First-principles data

## near-interface Ge dangling-bond defect backed by one Ge and two Si at SiO2 on relaxed Si0.5Ge0.5(001), 1.4 Å into the Si0.5Ge0.5 from interface 1, total charge +1, reaction: Ge-H + H in a bond of the channel → bare Ge + H2
HSE results
remark: one path at one site in one model; this method missed its lab check
energy of the reaction's starting state measured from an isolated uncharged dangling bond, H2 in vacuum and a hole at the Si0.5Ge0.5 valence-band top: 0.24 eV
transition-state energy relative to an isolated neutral dangling bond, gas-phase H2 and a hole at the valence-band maximum of Si0.5Ge0.5: 1.02 eV
E_final − [E(isolated DB⁰) + E(H2, gas) + E(h⁺ at Si0.5Ge0.5 VBM)]: 0.16 eV